{"compound": "EuAuIn4", "space_group": "No. 63", "method": "r2SCAN", "unscreened Drude plasma energy [eV]": 4.04, "minimum unscreened plasma energy over polarizations [eV]": 3.61, "ħω of the lowest plasmon [eV]": 11.49, "plasmonic figure of merit −ε′/ε″ at 633 nm": 0.55, "solar energy absorption of an opaque layer [%]": 30, "T_lum (film thickness 10 nm) [%]": 18}